DFT results

B26C (P-42m) by SCAN -> total magnetic moment per atom 0.00 Bohr magnetons per atom
SmBe2ScS5 (Cm) by r²SCAN+rVV10 (remark: 4f moments left out) -> total magnetic moment per atom 0.00 Bohr magnetons per atom
ZrNbO4 (C2/m) by r2SCAN -> total magnetic moment per atom 0.00 Bohr magnetons per atom
In2GeTe4 (P-3m1) by r²SCAN+rVV10 -> total magnetic moment per atom 0.00 Bohr magnetons per atom
BNH3F3 (Cm) by r²SCAN+rVV10 -> total magnetic moment per atom 0.00 Bohr magnetons per atom
Zn2Sb2S5 (Pba2) by r²SCAN+rVV10 -> total magnetic moment per atom 0.00 Bohr magnetons per atom
YRhWO6 (P-31c) by r2SCAN -> total magnetic moment per atom 0.00 Bohr magnetons per atom
Li5Cd4Al2VS12 (C2) by r2SCAN -> total magnetic moment per atom 0.00 Bohr magnetons per atom
(O2)2Al4(F2)F14 (P-1) by r²SCAN+rVV10 -> total magnetic moment per atom 0.00 Bohr magnetons per atom
GaSi (P-3m1) by r2SCAN -> total magnetic moment per atom 0.00 Bohr magnetons per atom
Hf3MoN6 (P21/c) by r2SCAN -> total magnetic moment per atom 0.00 Bohr magnetons per atom
PbTiO3 (R-3) by r²SCAN+U+rVV10 -> total magnetic moment per atom 0.00 Bohr magnetons per atom